Simulation summary

formula	space group	system	experiment	theory	result
TiMn2Ge	Fm-3m	j: 0.9, double counting: fixed, bands: r2scan, kelvin: 600	-	r2SCAN+DMFT at 600 K with J = 0.9 eV and a fixed double counting, paramagnetic, with an assumed rate for phonons	electrical resistivity ρ of the paramagnetic phase at 600 K from DMFT 187 uOhm cm
beta-manganese(IV) oxide	-	-	band gap = 0.25 eV (pyrolusite)	r2SCAN+U	calculated smallest direct band-gap energy E_g,dir 0.72 eV
CoZnIn2	P42/mnm	-	-	DFT (r2SCAN)	bulk modulus B_0 93 GPa
Re2AgB3	P-3m1	-	-	r2SCAN+rVV10, with independent particles	imaginary part of the film's refractive index at 193 nm 2.24; 193 nm refractive index (RI) of the film 2.00; thickness giving an optical density (OD) of 3 at a wavelength of 193 nm 47 nm